Relaxed structures from a DFT study of Rh(EtCp)(chd) adsorbed on Rh(211) precovered with 7.9 O per nm²

They can include metastable forms and reference structures, such as a clean host or a free molecule. Learned potentials proposed many of the starting structures, and made any amorphous part.

A slab (C13H17O14Rh121), relaxed in rev-vdW-DF2 with the first 60 atoms held:
165
Lattice="13.4753 0 0 -2.6951 13.2031 0 0 0 30" pbc="T T F"
Rh 6.738 0 6
Rh -0.27 1.32 6
Rh 6.199 2.641 6
Rh -0.808 3.961 6
Rh 5.66 5.281 6
Rh -1.347 6.601 6
Rh 5.121 7.922 6
Rh -1.887 9.242 6
Rh 4.582 10.562 6
Rh -2.426 11.883 6
Rh 2.156 0.44 6.778
Rh 8.624 1.76 6.778
Rh 1.617 3.081 6.778
Rh 8.085 4.401 6.778
Rh 1.078 5.721 6.778
Rh 7.546 7.042 6.778
Rh 0.539 8.362 6.778
Rh 7.007 9.682 6.778
Rh 0 11.002 6.778
Rh 6.468 12.323 6.778
Rh 11.05 0.88 7.556
Rh 4.043 2.2 7.556
Rh 10.511 3.521 7.556
Rh 3.504 4.841 7.556
Rh 9.972 6.161 7.556
Rh 2.965 7.482 7.556
Rh 9.433 8.802 7.556
Rh 2.426 10.122 7.556
Rh 8.894 11.443 7.556
Rh 1.887 12.763 7.556
Rh 0 0 8.334
Rh 6.468 1.32 8.334
Rh -0.539 2.641 8.334
Rh 5.929 3.961 8.334
Rh -1.078 5.281 8.334
Rh 5.39 6.601 8.334
Rh -1.617 7.922 8.334
Rh 4.851 9.242 8.334
Rh -2.156 10.562 8.334
Rh 4.312 11.883 8.334
Rh 8.894 0.44 9.112
Rh 1.887 1.76 9.112
Rh 8.355 3.081 9.112
Rh 1.347 4.401 9.112
Rh 7.816 5.721 9.112
Rh 0.808 7.042 9.112
Rh 7.277 8.362 9.112
Rh 0.27 9.682 9.112
Rh 6.738 11.002 9.112
Rh -0.269 12.323 9.112
Rh 4.312 0.88 9.89
Rh 10.78 2.2 9.89
Rh 3.773 3.521 9.89
Rh 10.241 4.841 9.89
Rh 3.234 6.161 9.89
Rh 9.702 7.482 9.89
Rh 2.695 8.802 9.89
Rh 9.163 10.122 9.89
Rh 2.156 11.443 9.89
Rh 8.624 12.763 9.89
Rh -0.269 1.337 10.634
Rh 6.188 2.628 10.612
Rh 5.633 5.284 10.617
Rh 12.104 6.617 10.629
Rh 11.041 11.897 10.646
Rh 6.721 -0.001 10.677
Rh 12.648 3.984 10.662
Rh 5.105 7.929 10.652
Rh 11.572 9.277 10.669
Rh 4.583 10.556 10.66
Rh 2.158 0.452 11.405
Rh 8.603 1.728 11.434
Rh 1.609 3.083 11.423
Rh 8.101 4.389 11.367
Rh 1.05 5.746 11.424
Rh 7.513 7.041 11.409
Rh 0.532 8.368 11.393
Rh 7.009 9.694 11.429
Rh 6.46 12.309 11.402
Rh -0.043 11.002 11.494
Rh 10.514 3.491 12.148
Rh 11.057 0.867 12.172
Rh 4.046 2.204 12.22
Rh 3.505 4.812 12.247
Rh 9.966 6.148 12.166
Rh 2.969 7.447 12.202
Rh 9.408 8.784 12.178
Rh 2.446 10.104 12.175
Rh 8.858 11.44 12.199
Rh 1.871 12.738 12.16
Rh 5.992 3.993 12.866
Rh 13.429 0.104 12.985
Rh 6.47 1.343 13.009
Rh 12.903 2.678 12.993
Rh 5.373 6.527 12.974
Rh 11.829 7.986 12.951
Rh 4.811 9.188 13.035
Rh 4.265 11.856 13.043
Rh 12.362 5.334 13.068
Rh 11.262 10.633 13.085
Rh 7.798 5.66 13.648
Rh 8.33 3.055 13.698
Rh 1.272 4.408 13.661
Rh 8.883 0.368 13.786
Rh 0.822 6.996 13.782
Rh 7.231 8.223 13.789
Rh -0.312 12.38 13.825
Rh 2.021 2.006 13.884
Rh 0.23 9.748 13.853
Rh 6.675 10.894 14.262
Rh 10.832 2.139 14.496
Rh 2.738 8.765 14.536
Rh 2.161 11.419 14.546
O 1.06 0.471 14.589
Rh 4.362 0.811 14.578
Rh 10.157 4.667 14.601
Rh 9.868 7.236 14.593
O -0.603 8.149 14.608
Rh 3.343 5.959 14.738
Rh 9.228 9.848 14.689
O 5.205 12.132 14.739
Rh 8.833 12.638 14.669
O 5.864 1.973 14.827
Rh 4.397 3.464 14.789
O 11.448 6.049 14.847
O 5.767 9.204 14.752
O 10.486 11.327 14.806
O 10.156 0.565 15.388
O 9.301 3.174 15.435
O 1.951 7.18 15.429
O 8.419 8.217 15.4
O 1.449 9.882 15.508
O 0.81 12.583 15.507
O 8.03 11.103 15.715
H -0.676 4.452 15.825
H 6.728 4.533 15.794
H -0.019 1.983 16.013
H 5.565 6.927 15.953
Rh 2.102 3.863 16.089
C 5.673 4.671 16.058
C 5.031 5.988 16.11
C 0.01 4.106 16.598
C 0.385 2.729 16.7
C 4.955 3.759 16.912
C 3.853 5.837 16.91
H 6.445 2.237 17.008
H 0.638 6.067 17.216
H 4.222 1.013 17.349
C 3.76 4.455 17.398
C 0.71 4.999 17.445
H 3.299 6.664 17.353
H 1.844 1.439 17.615
C 5.645 2.64 17.645
C 1.396 2.435 17.653
C 4.766 1.508 18.167
H 3.414 4.26 18.412
H 6.158 3.123 18.502
H 5.385 0.749 18.665
H 4.028 1.865 18.899
C 0.999 4.616 18.872
C 1.341 3.117 19.002
H 1.806 5.248 19.275
H 2.286 2.975 19.546
H 0.108 4.871 19.474
H 0.577 2.594 19.606

A slab (C13H17O14Rh121), relaxed in rev-vdW-DF2 with the first 60 atoms held:
165
Lattice="13.4753 0 0 -2.6951 13.2031 0 0 0 30" pbc="T T F"
Rh 6.738 0 6
Rh -0.27 1.32 6
Rh 6.199 2.641 6
Rh -0.808 3.961 6
Rh 5.66 5.281 6
Rh -1.347 6.601 6
Rh 5.121 7.922 6
Rh -1.887 9.242 6
Rh 4.582 10.562 6
Rh -2.426 11.883 6
Rh 2.156 0.44 6.778
Rh 8.624 1.76 6.778
Rh 1.617 3.081 6.778
Rh 8.085 4.401 6.778
Rh 1.078 5.721 6.778
Rh 7.546 7.042 6.778
Rh 0.539 8.362 6.778
Rh 7.007 9.682 6.778
Rh 0 11.002 6.778
Rh 6.468 12.323 6.778
Rh 11.05 0.88 7.556
Rh 4.043 2.2 7.556
Rh 10.511 3.521 7.556
Rh 3.504 4.841 7.556
Rh 9.972 6.161 7.556
Rh 2.965 7.482 7.556
Rh 9.433 8.802 7.556
Rh 2.426 10.122 7.556
Rh 8.894 11.443 7.556
Rh 1.887 12.763 7.556
Rh 0 0 8.334
Rh 6.468 1.32 8.334
Rh -0.539 2.641 8.334
Rh 5.929 3.961 8.334
Rh -1.078 5.281 8.334
Rh 5.39 6.601 8.334
Rh -1.617 7.922 8.334
Rh 4.851 9.242 8.334
Rh -2.156 10.562 8.334
Rh 4.312 11.883 8.334
Rh 8.894 0.44 9.112
Rh 1.887 1.76 9.112
Rh 8.355 3.081 9.112
Rh 1.347 4.401 9.112
Rh 7.816 5.721 9.112
Rh 0.808 7.042 9.112
Rh 7.277 8.362 9.112
Rh 0.27 9.682 9.112
Rh 6.738 11.002 9.112
Rh -0.269 12.323 9.112
Rh 4.312 0.88 9.89
Rh 10.78 2.2 9.89
Rh 3.773 3.521 9.89
Rh 10.241 4.841 9.89
Rh 3.234 6.161 9.89
Rh 9.702 7.482 9.89
Rh 2.695 8.802 9.89
Rh 9.163 10.122 9.89
Rh 2.156 11.443 9.89
Rh 8.624 12.763 9.89
Rh 12.648 3.961 10.614
Rh 5.649 5.266 10.633
Rh 12.118 6.623 10.623
Rh 5.12 7.898 10.634
Rh 13.191 1.339 10.676
Rh 6.182 2.622 10.699
Rh 11.569 9.254 10.67
Rh 4.573 10.536 10.661
Rh -2.424 11.899 10.657
Rh 4.027 13.196 10.651
Rh 2.15 0.452 11.437
Rh 8.583 1.74 11.434
Rh 8.073 4.399 11.412
Rh 1.06 5.74 11.389
Rh 7.544 7.03 11.4
Rh 0.525 8.386 11.381
Rh 6.991 9.665 11.402
Rh -0.016 11.016 11.424
Rh 6.456 12.321 11.379
Rh 1.574 3.085 11.461
Rh 11.029 0.869 12.144
Rh 3.484 4.849 12.148
Rh 4.037 2.225 12.184
Rh 10.49 3.524 12.16
Rh 9.965 6.17 12.209
Rh 2.941 7.492 12.169
Rh 9.451 8.796 12.228
Rh 2.389 10.146 12.178
Rh 8.89 11.441 12.202
Rh 1.846 12.759 12.202
Rh -1.078 5.337 12.893
Rh 13.4 0.05 13.014
Rh 5.437 6.548 12.987
Rh 4.877 9.134 12.983
Rh 11.282 10.603 13.018
Rh 4.288 11.794 12.981
Rh 6.454 1.274 13.127
Rh 12.895 2.781 13.09
Rh 5.929 3.9 13.105
Rh 11.799 7.923 13.052
Rh 8.37 3.036 13.69
Rh 1.284 4.554 13.729
Rh 0.787 7.101 13.693
Rh 7.341 8.354 13.703
Rh 6.734 10.916 13.714
Rh 8.841 0.402 13.83
Rh 1.774 1.892 13.836
Rh 7.925 5.694 13.835
Rh 0.224 9.71 13.968
Rh -0.318 12.446 14.171
Rh 10.726 2.118 14.521
Rh 3.696 3.729 14.533
Rh 10.38 4.706 14.476
O 6.08 5.351 14.482
Rh 9.079 10.135 14.496
Rh 8.573 12.71 14.459
Rh 3.296 6.422 14.601
Rh 9.693 7.519 14.638
Rh 2.756 8.997 14.56
O 0.837 0.377 14.71
Rh 4.255 1.21 14.741
O -0.598 8.019 14.715
O -1.25 10.821 14.714
Rh 2.339 11.695 14.716
O 5.363 11.911 14.662
O 4.415 8.043 14.805
O 5.997 0.361 14.852
O 12.071 3.47 14.856
O 2.326 4.954 15.38
O 10.031 0.605 15.53
O 2.83 2.258 15.506
O 1.527 10.094 15.486
O 0.944 12.756 15.704
O 10.642 6.138 15.788
H 7.056 8.198 15.867
H 8.301 2.583 16.298
H 6.195 4.274 16.547
Rh 8.863 5.61 16.535
C 9.842 9.887 16.483
H 10.792 10.43 16.475
C 9.894 8.447 16.62
C 8.611 10.583 16.599
H 6.467 10.348 16.768
H 8.669 11.661 16.796
H 10.879 8.056 16.901
C 7.377 8.38 16.922
C 8.242 3.44 16.972
C 7.115 4.311 17.124
H 10.797 2.527 17.22
C 8.726 7.726 17.179
C 7.393 9.898 17.162
H 11.896 4.796 17.46
H 6.585 7.919 17.531
C 9.267 3.835 17.899
C 10.593 3.17 18.092
C 7.426 5.239 18.152
C 11.765 4.127 18.322
H 8.884 7.544 18.256
H 7.392 10.097 18.253
H 12.696 3.559 18.454
H 6.762 6.014 18.525
C 8.755 4.955 18.633
H 10.493 2.484 18.954
H 11.618 4.744 19.22
H 9.275 5.48 19.431

A slab (C13H17O14Rh121), relaxed in rev-vdW-DF2 with the first 60 atoms held:
165
Lattice="13.4753 0 0 -2.6951 13.2031 0 0 0 30" pbc="T T F"
Rh 6.738 0 6
Rh -0.27 1.32 6
Rh 6.199 2.641 6
Rh -0.808 3.961 6
Rh 5.66 5.281 6
Rh -1.347 6.601 6
Rh 5.121 7.922 6
Rh -1.887 9.242 6
Rh 4.582 10.562 6
Rh -2.426 11.883 6
Rh 2.156 0.44 6.778
Rh 8.624 1.76 6.778
Rh 1.617 3.081 6.778
Rh 8.085 4.401 6.778
Rh 1.078 5.721 6.778
Rh 7.546 7.042 6.778
Rh 0.539 8.362 6.778
Rh 7.007 9.682 6.778
Rh 0 11.002 6.778
Rh 6.468 12.323 6.778
Rh 11.05 0.88 7.556
Rh 4.043 2.2 7.556
Rh 10.511 3.521 7.556
Rh 3.504 4.841 7.556
Rh 9.972 6.161 7.556
Rh 2.965 7.482 7.556
Rh 9.433 8.802 7.556
Rh 2.426 10.122 7.556
Rh 8.894 11.443 7.556
Rh 1.887 12.763 7.556
Rh 0 0 8.334
Rh 6.468 1.32 8.334
Rh -0.539 2.641 8.334
Rh 5.929 3.961 8.334
Rh -1.078 5.281 8.334
Rh 5.39 6.601 8.334
Rh -1.617 7.922 8.334
Rh 4.851 9.242 8.334
Rh -2.156 10.562 8.334
Rh 4.312 11.883 8.334
Rh 8.894 0.44 9.112
Rh 1.887 1.76 9.112
Rh 8.355 3.081 9.112
Rh 1.347 4.401 9.112
Rh 7.816 5.721 9.112
Rh 0.808 7.042 9.112
Rh 7.277 8.362 9.112
Rh 0.27 9.682 9.112
Rh 6.738 11.002 9.112
Rh -0.269 12.323 9.112
Rh 4.312 0.88 9.89
Rh 10.78 2.2 9.89
Rh 3.773 3.521 9.89
Rh 10.241 4.841 9.89
Rh 3.234 6.161 9.89
Rh 9.702 7.482 9.89
Rh 2.695 8.802 9.89
Rh 9.163 10.122 9.89
Rh 2.156 11.443 9.89
Rh 8.624 12.763 9.89
Rh 12.645 3.966 10.618
Rh 5.65 5.268 10.634
Rh -1.351 6.625 10.624
Rh 5.12 7.899 10.64
Rh 4.029 13.19 10.649
Rh 13.189 1.344 10.67
Rh 6.185 2.625 10.688
Rh 11.571 9.254 10.663
Rh 4.571 10.529 10.668
Rh -2.429 11.897 10.658
Rh 2.142 0.459 11.409
Rh 8.59 1.742 11.432
Rh 8.077 4.402 11.411
Rh 1.058 5.754 11.421
Rh 7.546 7.031 11.4
Rh 0.531 8.38 11.418
Rh 6.985 9.661 11.409
Rh -0.014 11.015 11.404
Rh 6.45 12.317 11.379
Rh 1.57 3.087 11.457
Rh 11.033 0.869 12.146
Rh 4.038 2.232 12.157
Rh 10.486 3.527 12.162
Rh 3.484 4.845 12.155
Rh 9.969 6.173 12.208
Rh 2.95 7.485 12.165
Rh 9.444 8.802 12.227
Rh 2.391 10.142 12.183
Rh 8.88 11.439 12.201
Rh 1.843 12.771 12.207
Rh -1.078 5.339 12.898
Rh 13.382 0.054 13.01
Rh 5.417 6.534 12.991
Rh 11.798 7.931 13.023
Rh 4.864 9.126 13.029
Rh 11.264 10.596 13.016
Rh 4.31 11.791 12.973
Rh 6.474 1.281 13.086
Rh 12.885 2.77 13.087
Rh 5.936 3.902 13.1
Rh 8.37 3.038 13.687
Rh 1.275 4.507 13.729
Rh 7.341 8.348 13.709
Rh 6.739 10.914 13.723
Rh 8.841 0.408 13.835
Rh 1.795 1.876 13.84
Rh 7.94 5.701 13.839
Rh 0.8 7.084 13.84
Rh -0.278 12.432 13.92
Rh 0.246 9.764 13.959
Rh 10.721 2.119 14.528
Rh 3.729 3.638 14.52
Rh 10.388 4.71 14.48
O 6.099 5.35 14.481
Rh 9.083 10.136 14.496
Rh 8.57 12.711 14.461
Rh 4.246 1.096 14.596
Rh 3.371 6.334 14.621
Rh 9.704 7.526 14.636
O 0.909 0.328 14.668
O -0.652 8.094 14.678
Rh 2.783 9.117 14.653
O -1.214 10.885 14.678
Rh 2.283 11.8 14.676
O 5.371 11.915 14.662
O 4.469 8.113 14.778
O 5.96 0.314 14.893
O 12.074 3.468 14.856
O 2.381 4.823 15.345
O 10.027 0.604 15.532
O 2.925 2.111 15.526
O 1.965 7.45 15.487
O 1.495 10.269 15.499
O 10.654 6.144 15.787
H 7.084 8.236 15.898
H 8.261 2.623 16.298
H 10.842 10.437 16.439
Rh 8.873 5.635 16.543
C 9.889 9.9 16.467
H 6.184 4.348 16.57
C 9.932 8.461 16.614
C 8.665 10.608 16.6
H 6.522 10.392 16.806
H 8.736 11.686 16.792
H 10.918 8.065 16.882
C 7.418 8.417 16.948
C 8.22 3.477 16.977
C 7.109 4.366 17.141
H 10.761 2.521 17.205
C 8.766 7.752 17.19
C 7.451 9.935 17.186
H 11.905 4.768 17.466
H 6.63 7.964 17.569
C 9.258 3.851 17.899
C 10.572 3.16 18.083
C 7.443 5.285 18.171
C 11.762 4.092 18.321
H 8.937 7.569 18.265
H 7.469 10.135 18.278
H 12.682 3.507 18.445
C 8.771 4.977 18.64
H 6.795 6.069 18.552
H 10.46 2.467 18.939
H 11.627 4.703 19.227
H 9.307 5.492 19.433

A slab (C13H17O14Rh121), relaxed in rev-vdW-DF2 with the first 60 atoms held:
165
Lattice="13.4753 0 0 -2.6951 13.2031 0 0 0 30" pbc="T T F"
Rh 6.738 0 6
Rh -0.27 1.32 6
Rh 6.199 2.641 6
Rh -0.808 3.961 6
Rh 5.66 5.281 6
Rh -1.347 6.601 6
Rh 5.121 7.922 6
Rh -1.887 9.242 6
Rh 4.582 10.562 6
Rh -2.426 11.883 6
Rh 2.156 0.44 6.778
Rh 8.624 1.76 6.778
Rh 1.617 3.081 6.778
Rh 8.085 4.401 6.778
Rh 1.078 5.721 6.778
Rh 7.546 7.042 6.778
Rh 0.539 8.362 6.778
Rh 7.007 9.682 6.778
Rh 0 11.002 6.778
Rh 6.468 12.323 6.778
Rh 11.05 0.88 7.556
Rh 4.043 2.2 7.556
Rh 10.511 3.521 7.556
Rh 3.504 4.841 7.556
Rh 9.972 6.161 7.556
Rh 2.965 7.482 7.556
Rh 9.433 8.802 7.556
Rh 2.426 10.122 7.556
Rh 8.894 11.443 7.556
Rh 1.887 12.763 7.556
Rh 0 0 8.334
Rh 6.468 1.32 8.334
Rh -0.539 2.641 8.334
Rh 5.929 3.961 8.334
Rh -1.078 5.281 8.334
Rh 5.39 6.601 8.334
Rh -1.617 7.922 8.334
Rh 4.851 9.242 8.334
Rh -2.156 10.562 8.334
Rh 4.312 11.883 8.334
Rh 8.894 0.44 9.112
Rh 1.887 1.76 9.112
Rh 8.355 3.081 9.112
Rh 1.347 4.401 9.112
Rh 7.816 5.721 9.112
Rh 0.808 7.042 9.112
Rh 7.277 8.362 9.112
Rh 0.27 9.682 9.112
Rh 6.738 11.002 9.112
Rh -0.269 12.323 9.112
Rh 4.312 0.88 9.89
Rh 10.78 2.2 9.89
Rh 3.773 3.521 9.89
Rh 10.241 4.841 9.89
Rh 3.234 6.161 9.89
Rh 9.702 7.482 9.89
Rh 2.695 8.802 9.89
Rh 9.163 10.122 9.89
Rh 2.156 11.443 9.89
Rh 8.624 12.763 9.89
Rh -0.812 3.978 10.621
Rh 12.111 6.628 10.637
Rh 5.118 7.902 10.64
Rh 11.026 11.9 10.64
Rh 4.047 13.183 10.631
Rh 13.187 1.351 10.664
Rh 6.199 2.609 10.67
Rh 5.657 5.257 10.66
Rh 11.559 9.267 10.684
Rh 4.574 10.526 10.661
Rh 2.149 0.458 11.371
Rh 8.085 4.379 11.395
Rh 1.06 5.755 11.423
Rh 7.541 7.016 11.392
Rh 0.528 8.377 11.403
Rh 6.974 9.644 11.43
Rh -0.031 11.015 11.43
Rh 6.457 12.305 11.409
Rh 8.608 1.744 11.463
Rh 1.573 3.086 11.467
Rh 10.503 3.512 12.142
Rh 3.505 4.841 12.15
Rh 11.065 0.878 12.154
Rh 4.038 2.214 12.161
Rh 9.956 6.137 12.215
Rh 2.943 7.492 12.174
Rh 9.399 8.782 12.233
Rh 2.405 10.15 12.17
Rh 8.862 11.415 12.176
Rh 1.888 12.784 12.177
Rh -1.081 5.362 12.927
Rh 13.447 0.12 12.98
Rh 5.891 3.872 13.046
Rh 5.358 6.496 12.992
Rh 11.78 7.962 13.013
Rh 4.383 11.779 12.955
Rh 6.55 1.181 13.07
Rh 12.9 2.768 13.117
Rh 4.835 9.16 13.122
Rh 11.255 10.686 13.056
Rh 8.957 0.319 13.719
Rh 1.302 4.513 13.726
Rh 6.764 10.884 13.732
Rh -0.248 12.416 13.726
Rh 7.884 5.608 13.816
Rh 0.754 7.099 13.832
Rh 7.286 8.35 13.823
Rh 0.16 9.832 13.798
Rh 1.861 1.879 13.869
Rh 8.373 2.948 13.866
Rh 10.366 4.757 14.435
Rh 3.768 3.663 14.541
Rh 9.672 7.332 14.53
O 1.069 0.262 14.642
Rh 4.326 1.071 14.574
Rh 3.334 6.32 14.632
O 6.487 6.772 14.626
Rh 2.617 9.114 14.645
Rh 2.295 11.733 14.602
Rh 8.777 12.53 14.593
Rh 10.91 1.936 14.713
O 6.952 4.027 14.69
O -0.661 8.213 14.654
O 6.033 0.19 14.83
O 12.095 3.467 14.817
O 4.295 8.139 14.788
Rh 9.229 9.848 14.783
O 10.376 11.409 14.782
O 9.992 0.342 15.401
O 2.385 4.798 15.374
O 1.259 10.293 15.398
O 3.026 2.096 15.521
O 9.554 3.251 15.489
O 1.864 7.418 15.484
H 4.22 10.138 16.086
H -1.867 9.594 16.203
Rh 7.021 9.824 16.17
H 5.587 12.267 16.341
C 10.533 7.624 16.425
C 10.669 9.075 16.38
H 11.389 6.946 16.484
H 6.755 5.892 16.709
C 5.023 10.195 16.823
H 9.232 5.184 16.872
C 9.206 7.326 16.892
C 9.515 9.655 16.989
C 5.787 11.391 16.959
H 5.068 8.1 17.323
C 8.563 8.594 17.296
H 9.514 10.643 17.447
C 8.799 6.001 17.471
C 5.477 9.082 17.578
C 7.3 5.771 17.655
C 6.917 11.294 17.817
H 7.646 12.108 17.762
H 7.119 4.752 18.023
H 8.019 8.56 18.238
H 6.87 6.47 18.389
H 9.3 5.929 18.459
C 5.909 9.314 19.009
C 6.82 10.554 19.127
H 6.403 8.419 19.417
H 7.829 10.273 19.469
H 4.995 9.442 19.616
H 6.441 11.255 19.893

A slab (C13H17O14Rh121), relaxed in rev-vdW-DF2 with the first 60 atoms held:
165
Lattice="13.4753 0 0 -2.6951 13.2031 0 0 0 30" pbc="T T F"
Rh 6.738 0 6
Rh -0.27 1.32 6
Rh 6.199 2.641 6
Rh -0.808 3.961 6
Rh 5.66 5.281 6
Rh -1.347 6.601 6
Rh 5.121 7.922 6
Rh -1.887 9.242 6
Rh 4.582 10.562 6
Rh -2.426 11.883 6
Rh 2.156 0.44 6.778
Rh 8.624 1.76 6.778
Rh 1.617 3.081 6.778
Rh 8.085 4.401 6.778
Rh 1.078 5.721 6.778
Rh 7.546 7.042 6.778
Rh 0.539 8.362 6.778
Rh 7.007 9.682 6.778
Rh 0 11.002 6.778
Rh 6.468 12.323 6.778
Rh 11.05 0.88 7.556
Rh 4.043 2.2 7.556
Rh 10.511 3.521 7.556
Rh 3.504 4.841 7.556
Rh 9.972 6.161 7.556
Rh 2.965 7.482 7.556
Rh 9.433 8.802 7.556
Rh 2.426 10.122 7.556
Rh 8.894 11.443 7.556
Rh 1.887 12.763 7.556
Rh 0 0 8.334
Rh 6.468 1.32 8.334
Rh -0.539 2.641 8.334
Rh 5.929 3.961 8.334
Rh -1.078 5.281 8.334
Rh 5.39 6.601 8.334
Rh -1.617 7.922 8.334
Rh 4.851 9.242 8.334
Rh -2.156 10.562 8.334
Rh 4.312 11.883 8.334
Rh 8.894 0.44 9.112
Rh 1.887 1.76 9.112
Rh 8.355 3.081 9.112
Rh 1.347 4.401 9.112
Rh 7.816 5.721 9.112
Rh 0.808 7.042 9.112
Rh 7.277 8.362 9.112
Rh 0.27 9.682 9.112
Rh 6.738 11.002 9.112
Rh -0.269 12.323 9.112
Rh 4.312 0.88 9.89
Rh 10.78 2.2 9.89
Rh 3.773 3.521 9.89
Rh 10.241 4.841 9.89
Rh 3.234 6.161 9.89
Rh 9.702 7.482 9.89
Rh 2.695 8.802 9.89
Rh 9.163 10.122 9.89
Rh 2.156 11.443 9.89
Rh 8.624 12.763 9.89
Rh 12.655 3.974 10.62
Rh 5.651 5.25 10.64
Rh 12.107 6.631 10.636
Rh 5.117 7.905 10.613
Rh 11.031 11.902 10.645
Rh 4.041 13.183 10.645
Rh 13.19 1.355 10.659
Rh 6.192 2.612 10.685
Rh 11.562 9.27 10.678
Rh 4.569 10.531 10.669
Rh 2.147 0.455 11.379
Rh 8.087 4.378 11.365
Rh 1.065 5.745 11.403
Rh 7.53 7.019 11.402
Rh 0.521 8.383 11.381
Rh 6.976 9.653 11.425
Rh 6.462 12.307 11.383
Rh 8.603 1.737 11.463
Rh 1.586 3.088 11.465
Rh -0.044 11.003 11.459
Rh 11.047 0.869 12.148
Rh 4.037 2.219 12.169
Rh 10.479 3.533 12.203
Rh 3.514 4.841 12.156
Rh 9.97 6.146 12.199
Rh 2.939 7.491 12.185
Rh 9.436 8.771 12.167
Rh 2.396 10.135 12.166
Rh 8.866 11.43 12.19
Rh 1.876 12.773 12.191
Rh -1.055 5.361 12.903
Rh 5.397 6.524 12.912
Rh 13.431 0.114 12.977
Rh 4.875 9.109 13.047
Rh 4.328 11.761 12.991
Rh 6.5 1.206 13.077
Rh -0.544 2.786 13.063
Rh 5.897 3.89 13.102
Rh 11.781 7.962 13.074
Rh 11.252 10.657 13.084
Rh 1.315 4.568 13.739
Rh 7.795 5.64 13.674
Rh 0.775 7.148 13.734
Rh 7.285 8.246 13.718
Rh 6.775 10.871 13.745
Rh -0.288 12.408 13.741
Rh 8.931 0.353 13.822
Rh 8.41 3.006 13.803
Rh 1.827 1.895 13.876
Rh 0.188 9.817 13.866
Rh 10.809 2.032 14.54
Rh 3.725 3.69 14.547
O 1.022 0.267 14.641
Rh 4.257 1.091 14.593
Rh 3.372 6.402 14.596
Rh 9.643 7.242 14.628
Rh 2.674 9.003 14.591
Rh 9.107 9.871 14.643
Rh 2.219 11.723 14.637
Rh 8.807 12.538 14.635
O 7.075 4.122 14.698
Rh 10.783 4.722 14.708
O -0.603 8.16 14.706
O 5.41 11.894 14.656
O 4.366 8.099 14.813
O 5.927 0.214 14.865
O 12.182 3.322 14.922
O 10.357 11.294 14.861
O 2.379 4.943 15.38
O 1.397 10.161 15.442
O 10.149 0.457 15.467
O 2.967 2.136 15.54
O 8.206 8.38 15.488
O 10.38 6.067 15.907
H 5.325 5.458 16.394
H 7.674 1.003 16.857
C 7.569 2.062 17.08
H 5.343 2.379 17.073
C 6.343 2.791 17.206
H 9.691 2.744 17.387
C 8.631 2.988 17.358
C 6.641 4.181 17.434
C 5.64 5.292 17.449
H 6.991 7.007 17.438
C 8.063 4.288 17.548
H 8.626 5.201 17.722
H 4.728 4.957 17.971
C 6.146 6.613 18.023
H 5.351 7.372 17.997
Rh 7.356 2.86 19.148
H 6.474 6.493 19.067
H 5.043 1.621 20.243
H 4.001 12.975 20.321
H 8.952 0.248 20.52
C 6.076 1.809 20.549
H 9.728 2.601 20.707
C 8.668 2.35 20.809
C 6.853 0.601 21.026
C 6.383 3.119 21.018
H 5.63 3.902 21.129
C 8.359 0.913 21.166
C 7.783 3.412 21.153
H 8.13 4.423 21.373
H 6.433 0.266 21.993
H 8.704 0.719 22.199
